First-principles data

According to r²SCAN, Ta_Ti substitutional defect in amorphous TiN (site average) (remark: not checked against measurements; a learned potential made the glass; sites were chosen for an easy hop of the host's atom) has a binding energy to a neighbouring Ti vacancy (positive if they attract) of 0.05 eV, a barrier to hop into a neighbouring Ti vacancy of 2.06 eV and an activation energy of the vacancy hop relative to Ti's own (barrier difference less binding) of 0.52 eV.